Calculated properties

[DFT-PBEsol] (100) 180° DW in polar Pca21-phase HfO2, with the tetragonal pattern reversed and the polar layers in register, at -2% biaxial strain across the polar axis (remark: not checked against measurements): domain wall formation energy (DWE) = 175.8 mJ/m², energy barrier for rigid translation of the entire wall by one step, O crossing the cation plane = 49.2 mJ/m², change in P across the wall, with O moving through the cation plane = 133.5 μC/cm2
[DFT-r2SCAN] the 180° domain wall on (100) in polar orthorhombic (Pca21) ZrO2, with the tetragonal pattern kept and the polar layers in register (remark: not checked against measurements): domain wall formation energy (DWE) = 189.7 mJ/m², energy barrier for rigid translation of the entire wall by one step, O crossing the cation plane = 849.3 mJ/m², change in P across the wall, with O moving through the cation plane = 135.9 μC/cm2